First-principles data

Formula; Symmetry; Method; Result
Zr8C3ON4; R-3m; r²SCAN; "wavelength of the dip in reflectivity 430 nm; minimum reflectance of the dip 17 %"
V₂WCr₃; Cmmm; r²SCAN; "V–Cr nearest-neighbor distance 2.53 angstrom; W–Cr nearest-neighbor distance 2.57 angstrom"
Hf₃In₃Al₂; P6̄2m; r²SCAN; "Hf 5d electron count per atom (filled states) 3.2; hafnium 5d band centre (filled states only, Fermi level at zero) -2.39 eV; In 5s electron count per atom (filled states) 1.0; indium 5s band centre (filled states only, Fermi level at zero) -6.41 eV; In 5p electron count per atom (filled states) 2.1; indium 5p band centre (filled states only, Fermi level at zero) -3.58 eV"
Sc₆Ge₂SeS₃; C2/m; r²SCAN; "L* (CIELAB colour) 69; a* -1; CIELAB b* (+ yellow, − blue) 4; chroma in the CIE L*a*b* colour space 4"